Computed values

We ran r2SCAN+rVV10 on ScCaTlCl6 (space group P-31c, #163) and found that its magnitude of CQ(Cl) is 9.18 MHz and its highest pure quadrupole resonance frequency of chlorine is 5.07 MHz.
When SrCa14La (space group P4/mmm) is calculated with DFT-r2SCAN, the magnitude of CQ(La) is 3.30 MHz and the highest pure quadrupole resonance frequency of lanthanum is 0.699 MHz.
We ran r2SCAN+U on MoTiCrO6 (space group P42nm, #102) and found that its magnitude of CQ(Ti) is 14.6 MHz, its highest pure quadrupole resonance frequency of titanium is 3.07 MHz, its Vzz(Mo) is 7.13 ×10²¹ V/m², its Mo quadrupolar asymmetry parameter ηQ is 0.68, its magnitude of CQ(Mo) is 3.79 MHz and its highest pure quadrupole resonance frequency of molybdenum is 1.06 MHz.
We ran r2SCAN+U on VBaRbF6 (space group P3m1, #156) and found that its magnitude of CQ(Ba) is 20.1 MHz, its highest pure quadrupole resonance frequency of barium is 10.1 MHz, its Vzz(V) is 9.27 ×10²¹ V/m², its V quadrupolar asymmetry parameter ηQ is 0.00, its magnitude of CQ(V) is 11.6 MHz and its highest pure quadrupole resonance frequency of vanadium is 2.50 MHz.
We ran DFT-r2SCAN on Na2ScSbS4 (space group Imma) and found that its magnitude of CQ(Sb) is 28.0 MHz and its highest pure quadrupole resonance frequency of antimony is 8.33 MHz.
When TiHfSbAs (space group P-3m1, #164) is calculated with DFT-r2SCAN, the magnitude of CQ(Ti) is 6.62 MHz, the highest pure quadrupole resonance frequency of titanium is 1.42 MHz, the Vzz(Sb) is -3.79 ×10²¹ V/m², the Sb quadrupolar asymmetry parameter ηQ is 0.00, the magnitude of CQ(Sb) is 49.7 MHz and the highest pure quadrupole resonance frequency of antimony is 14.9 MHz.
When CoY2Ca (space group C2/m, #12) is calculated with DFT-r2SCAN, the magnitude of CQ(Co) is 37.7 MHz and the highest pure quadrupole resonance frequency of cobalt is 7.58 MHz.
We ran DFT-r2SCAN on NbBa2Li3N4 (space group C2/c, #15) and found that its magnitude of CQ(Nb) is 11.0 MHz and its highest pure quadrupole resonance frequency of niobium is 1.81 MHz.
When AlPdHf2 (space group P4/nmm, #129) is calculated with DFT-r2SCAN, the magnitude of CQ(Al) is 3.17 MHz and the highest pure quadrupole resonance frequency of aluminum is 0.952 MHz.
When CuBiS2 (space group Pm, #6) is calculated with DFT-r2SCAN, the magnitude of CQ(Cu) is 12.0 MHz and the highest pure quadrupole resonance frequency of copper is 6.89 MHz.
When ScNiGe (space group Pnma) is calculated with DFT-r2SCAN, the magnitude of CQ(Ni) is 9.40 MHz, the highest pure quadrupole resonance frequency of nickel is 5.14 MHz, the Vzz(Ge) is 6.35 ×10²¹ V/m², the Ge quadrupolar asymmetry parameter ηQ is 0.39, the magnitude of CQ(Ge) is 30.1 MHz and the highest pure quadrupole resonance frequency of germanium is 4.96 MHz.
When Pt2PdSrSi2 (space group P-3m1, #164) is calculated with DFT-r2SCAN, the magnitude of CQ(Pd) is 39.5 MHz, the highest pure quadrupole resonance frequency of palladium is 11.9 MHz, the Vzz(Si) is 3.44 ×10²¹ V/m² and the Si quadrupolar asymmetry parameter ηQ is 0.00.
We ran r2SCAN+U on CrCaP4O12 (space group C2/c, #15) and found that its magnitude of CQ(Cr) is 22.8 MHz and its highest pure quadrupole resonance frequency of chromium is 11.4 MHz.
We ran r2SCAN+rVV10 on ZrCuKTeS2 (space group Cmcm, #63) and found that its magnitude of CQ(Cu) is 9.02 MHz, its highest pure quadrupole resonance frequency of copper is 4.51 MHz, its Vzz(Zr) is 5.52 ×10²¹ V/m², its Zr quadrupolar asymmetry parameter ηQ is 0.39, its magnitude of CQ(Zr) is 23.5 MHz and its highest pure quadrupole resonance frequency of zirconium is 6.85 MHz.
When Zn2EuSi2 (space group I4/mmm, #139) is calculated with DFT-r2SCAN, the magnitude of CQ(Zn) is 8.80 MHz, the highest pure quadrupole resonance frequency of zinc is 2.64 MHz, the Vzz(Si) is 1.93 ×10²¹ V/m² and the Si quadrupolar asymmetry parameter ηQ is 0.00.
When ScMn6Si6 (space group P6/mmm) is calculated with DFT-r2SCAN, the magnitude of CQ(Mn) is 49.0 MHz and the highest pure quadrupole resonance frequency of manganese is 13.7 MHz.
When Ga3ZnRh4Ca2 (space group P-4m2, #115) is calculated with DFT-r2SCAN, the magnitude of CQ(Zn) is 2.73 MHz and the highest pure quadrupole resonance frequency of zinc is 0.819 MHz.
We ran DFT-r2SCAN on BaCaBe2B2O6F2 (space group P-3c1, #165) and found that its magnitude of CQ(Ca) is 3.41 MHz, its highest pure quadrupole resonance frequency of calcium is 0.732 MHz, its Vzz(Be) is 0.30 ×10²¹ V/m², its Be quadrupolar asymmetry parameter ηQ is 0.00, its magnitude of CQ(Be) is 0.386 MHz and its highest pure quadrupole resonance frequency of beryllium is 0.193 MHz.
We ran DFT-r2SCAN on ZnNi3La2As4 (space group P-4m2, #115) and found that its magnitude of CQ(Zn) is 2.29 MHz and its highest pure quadrupole resonance frequency of zinc is 0.687 MHz.
We ran r2SCAN+rVV10 on MnSbSe2 (space group P21/m, #11) and found that its magnitude of CQ(Sb) is 341 MHz and its highest pure quadrupole resonance frequency of antimony is 101 MHz.
When V2Ni9Ge (space group P4/mmm) is calculated with DFT-r2SCAN, the magnitude of CQ(Ge) is 4.18 MHz and the highest pure quadrupole resonance frequency of germanium is 0.697 MHz.
We ran DFT-r2SCAN on TiNiPt3 (space group C2/m) and found that its magnitude of CQ(Ni) is 13.0 MHz and its highest pure quadrupole resonance frequency of nickel is 6.87 MHz.
We ran DFT-r2SCAN on LaMg2SnN (space group P4/mmm) and found that its magnitude of CQ(Mg) is 12.8 MHz, its highest pure quadrupole resonance frequency of magnesium is 3.75 MHz, its Vzz(Sn) is 12.3 ×10²¹ V/m², its Sn quadrupolar asymmetry parameter ηQ is 0.00, its Vzz(N) is -6.38 ×10²¹ V/m² and its N quadrupolar asymmetry parameter ηQ is 0.00.
When TiHfCAs (space group P-6m2, #187) is calculated with DFT-r2SCAN, the magnitude of CQ(Ti) is 5.99 MHz, the highest pure quadrupole resonance frequency of titanium is 1.28 MHz, the Vzz(C) is 0.19 ×10²¹ V/m² and the C quadrupolar asymmetry parameter ηQ is 0.00.